Formula; Space group; System; Functional; Remark; Result
clean Ir(111) surface; -; "surface Ir atom (bonded to 9 Ir, and to Cl of the adsorbate; 0.1 Å above the adsorbate-free surface's top heavy atom; one of 2 alike) beside intact adsorbed ZrCl4, adsorbed at a surface density of 0.98 × 10¹⁴ per cm²"; RPBE ΔSCF on r2SCAN+rVV10 geometries; its lab check passed, but had no case like this; "Ir 4f7/2 BE (vs. EF, one-point calibration to experiment) 60.57 eV; Ir 4f7/2 CLS relative to the substrate component -0.24 eV"
gaseous Rh(OH)3; -; name: trihydroxorhodium; B2GP-PLYP-D3(BJ)//ωB97X-D3(BJ); -; S–T gap E_triplet − E_singlet (without ZPVE) 0.60 eV
c-Si; -; boron–aluminum defect pair (B_Si–Al_Si), q = -1, C3v; PBEsol at r2SCAN's lattice; -; "⟨d(B–Si)⟩ (defect B, 3 neighbors, 64-site cell, 1 k-point) 2.040 Å; Al-B bond distance at the defect in the 64-site cell with one k-point 2.204 Å"
shorted metal-ferroelectric-metal structure of Pca2_1 ZrO2(001) with N-terminated TaN(111) as top and bottom electrodes; -; 8 cation planes thick, rock-salt TaN strained to fit the film, abrupt single-domain model, polarization counted from cubic fluorite, polarity named as it started, planes counted from the interface that the polarization points away from; r2SCAN+rVV10; "not checked against measurements; the film didn't stay uniform, so its phase and any polarization are only the starting ones; an electrode reconstructed"; "layer-resolved density of states at EF for cation layer 7 0.00075 per eV per cation; layer-resolved density of states at EF for cation layer 8 0.020 per eV per cation"
gaseous Ga(iPr)2; -; name: diisopropylgallium; binary-encounter-Bethe (BEB) theory on Hartree-Fock orbitals with an ωB97M-V threshold; not checked against measurements; "electron-impact total ionization cross section (TICS) at 8 eV 0.299 Å²; electron-impact total ionization cross section (TICS) at 10 eV 0.832 Å²; electron-impact total ionization cross section (TICS) at 12 eV 1.47 Å²; electron-impact total ionization cross section (TICS) at 15 eV 3.17 Å²; electron-impact total ionization cross section (TICS) at 20 eV 7.51 Å²; electron-impact total ionization cross section (TICS) at 30 eV 13.8 Å²"
gas-phase reaction Al(CH3)Br2 → AlBr2 + CH3; -; -; a collision-limit estimate on r2SCAN-D4//PBE0-D3(BJ) with Lindemann falloff; not checked against measurements; log₁₀ kub (s⁻¹), upper bound at T = 300 °C and p(N2) = 100 Pa -11.4
gas-phase dissociative ionization e⁻ + Ir(MeCp)(C2H4) → Ir(MeCp)⁺ + C2H4 + 2 e⁻; -; -; r2SCAN-D4//ωB97X-D3(BJ); not checked against measurements; thermodynamic threshold (T = 0 K) 9.45 eV
surface decomposition of WBr4* to WBr3* + Br* on the Si termination of tetragonal-phase WSi2(112); -; -; RPBE//rev-vdW-DF2; "this method puts whole depositions too far uphill; the surface itself rearranges"; ΔEr (each adsorbed species calculated separately) -2.34 eV
gas-phase reaction La(OEt)3 → La(OH)(OEt)2 + C2H4; -; -; transition-state theory on ωB97M-V//PBE0-D3(BJ); not checked against measurements; "log10(k∞/s⁻¹) at 200 °C -16.8; log10(k∞/s⁻¹) at 300 °C -11.4; log10(k∞/s⁻¹) at 400 °C -7.7"
thermal ALD of CoSi2 on Si-terminated CoSi2(111) from Co(acac)3, then SiH4, then H2; -; doses: 10 Pa for 2 s then 100 Pa for 10 s then 100 Pa for 10 s, with 5 s purges, acac: acetylacetonate; a mean-field microkinetic model on r2SCAN+rVV10//rev-vdW-DF2 (worse than guessing on published processes); "this model missed its lab check; growth from the precursor alone may be false; the model has no sink for the precursor's carbon, so any that stays limits growth; self-limited growth, with solid SiO2 favoured"; "net growth per cycle of cobalt at a deposition temperature of 400 °C 0.33 atoms/nm²; net growth per cycle of silicon at a deposition temperature of 400 °C 0.66 atoms/nm²"
SiMeCl3 adsorbed on fluorinated monoclinic HfO2(-111), with 18.3 F per nm²; -; molecular adsorption, coverage 0.76 nm⁻²; r2SCAN+rVV10; the surface is metastable, as it has a lower form; "minimum non-bonding separation of adsorbate Cl from surface Hf 3.66 Å; largest change in Si–Cl bond distance upon adsorption 0.026 Å; largest change in Si–C bond distance upon adsorption -0.005 Å; largest change in C–H bond distance upon adsorption 0.001 Å"
the reaction cyclo[C(CH(CH3)2)CH(O)CHC(CH3)CHCH]* → cyclo[C(CH(CH3)2)CH(O)CHC(CH2)CHCH]* + H* on Ru(0001); -; -; harmonic transition-state theory on rev-vdW-DF2; this method missed its lab check on barriers; "log10 kf(200 °C) in s⁻¹ 12.1; log10 kf(300 °C) in s⁻¹ 12.3; log10 kf(400 °C) in s⁻¹ 12.4; log₁₀(k_−1/s⁻¹), reverse step, per site with θ = 1 for each reacting adsorbate, T = 300 °C 6.2"
silicon dangling bond back-bonded to three carbon atoms near the interface of SiO2 with the (1-100) face of 4H-SiC; -; 0.3 Å into the 4H-SiC from interface 2, total charge 0, reaction: Si• + H2 → Si-H + H; r2SCAN+rVV10; "one path at one site in one model; a doubtful saddle; no saddle lies above both ends; the same calculation in HSE06 missed its lab check"; Ea (forward) 0.74 eV
C at the asymmetric 52.2° grain boundary (3 -4 0)/(2 -11 10) (Σ75) in bcc Mo; -; lowest arrangement found, 5.37 solute atoms per nm²; DFT-r2SCAN; not checked against measurements; E_seg relative to the most stable site in bulk Mo, averaged per solute atom (negative if bound) -2.04 eV
β-Si3N4(0001) slab capped with 6.0 NH2/nm² and 6.0 NH/nm²; -; "etch step (*N)2SnF2 + HCl(g) → (*N)SnClF2 + *NH (HCl breaking the Sn-N back bond; once the site has reacted with 1 HF; Sn in place of the reacting Si atom; the site also has a dative bond to *NH2), 1.50 nm² slab model"; HSE06-D3(BJ)//r2SCAN+rVV10 with a ωB97M-V cluster correction; "r2SCAN+rVV10 missed its lab check on barriers; a higher saddle may lie on the way; a lower adsorbed state, with the proton already passed, may exist; a proton is already shared or passed in the adsorbed state"; reaction barrier measured from the adsorbed initial state 2.90 eV
Σ73 (11 -3 4)[11-2] symmetric tilt grain boundary in bcc Ta; -; -; DFT-r2SCAN; "not checked against measurements; a lower structure may exist; may depend on the cell's size"; separation energy per unit area with respect to the crystal's relaxed free surfaces 4.45 J/m^2
bare wurtzite ZnO(10-10); -; reaction ZnCl2(NMe3)* + 2 H* (on O) → Zn vacancy holding 2 H + ZnCl2(NMe3)(g) at a top Zn atom (originally bonded to 3 O), 1.34 nm² cell; r2SCAN+rVV10; "not checked against measurements; a state may be metastable"; desorption energy of the volatile etch product 3.21 eV
isolated neutral Ru–Tl diatomic system; -; lowest state found, classical two-body scattering using the repulsive portion of V(R), COM collision energy; scalar-relativistic PBE0; not checked against measurements; "diffusion cross section at 100 eV 5.60 Å²; diffusion cross section at 300 eV 3.62 Å²; diffusion cross section at 1000 eV 2.09 Å²; diffusion cross section at 3000 eV 1.18 Å²"
In,Nb-codoped polar orthorhombic HfO2 (Pca2₁) with 12.5% In and 12.5% Nb on the cation sites; -; fully relaxed, single Hf24In4Nb4O64 SQS; r2SCAN+rVV10; -; "Z*(In), mean 3.67 e; Z*(Hf), mean 5.25 e; Z*(Nb), mean 6.19 e; Z*(O), mean -2.59 e"
peroxo species hosting self-trapped holes (charge state +2) in amorphous In-Ga-Zn-O (cation composition 10:1:1); -; on atoms within a few angstroms of one oxygen site at the valence band top, originally bonded to zinc at 1.91 Å and indium at 2.09 and 2.11 Å; HSE06 (relaxed in HSE06); "a learned potential made the glass; not checked against measurements, and a related check on crystals missed; one site in one model; a lower form of another sort isn't counted"; effective Hubbard correlation energy U of the defect -0.76 eV
gaseous RuCp(SiH3)(CO)2; -; name: dicarbonyl(cyclopentadienyl)(silyl)ruthenium; binary-encounter-Bethe (BEB) theory on Hartree-Fock orbitals with an ωB97M-V threshold; "not checked against measurements; Hartree-Fock's electronic state may differ from DFT's"; "electron-impact ionization rate constant (Maxwellian EEDF, Te = 2 eV) 6.7e-16 m³/s; electron-impact ionization rate constant (Maxwellian EEDF, Te = 3 eV) 4.8e-15 m³/s; electron-impact ionization rate constant (Maxwellian EEDF, Te = 5 eV) 3e-14 m³/s; electron-impact ionization rate constant (Maxwellian EEDF, Te = 10 eV) 1.6e-13 m³/s"
gaseous NbBr3; -; name: niobium tribromide; r2SCAN-D4//ωB97X-D3(BJ); the singlet is spin-contaminated, so the true gap is probably about twice this; Eel(S = 0) − Eel(S = 1) 0.20 eV
amorphous In-Zn oxide (In:Zn = 1:1); -; "interstitial H (charge 0; as H on metal; nearest metals Zn at 1.7 Å, In at 2.1 Å, In at 2.4 Å, In at 3.0 Å and In at 3.3 Å)"; LAK on r2SCAN geometries; "not checked against measurements; a learned potential made the glass; the structure isn't a minimum in HSE06; this form is never the stable one in HSE06"; "standard deviation σ of the entire In, Ga and H hyperfine pattern in ESR 18.6 mT; rms EPR linewidth ΔB_rms (whole pattern, In, Ga and H hyperfine structure, top-contributing nucleus left out) 14.7 mT; spin-density participation ratio normalised to a cell of about 160 atoms 0.051"
alpha-quartz SiO2; P3_221; fluorine substituting for oxygen (F_O), charge state -1; DFT-r2SCAN; -; "mean QTAIM charge q(O) of 3 atoms 3.1 Å from the centre of the defect -1.61 e; Si Bader charge (one atom, 3.1 Å from the defect center) 3.23 e; Si Bader charge (one atom, 3.2 Å from the defect center) 3.23 e; O Bader charge (one atom, 3.2 Å from the defect center) -1.62 e; O Bader charge (one atom, 3.3 Å from the defect center) -1.62 e; O Bader charge (one atom, 3.5 Å from the defect center) -1.61 e"